| Formula | Space group | Functional | V/N [Å³/atom] |
|---|---|---|---|
| Ir4AuSn5 | P4/mmm | MACE-MPA-0 (machine-learned potential) | 18.9 |